carbon, freestanding sheet, bilayer, parallel stacking, C above a hollow site; HSE03 (remark: doubtful); vacuum work function: 4.32 eV
tantalum disulfide, freestanding sheet, 180°-twisted bilayer, S-on-S stacking; LDA; vacuum work function: 5.34 eV